{"formula": "Hf1 Mg1 Pd1", "sg": "P4/nmm, #129", "xc": "HSEsol", "density of states within about 0.2 eV of the Fermi level [states/eV per atom]": 0.453}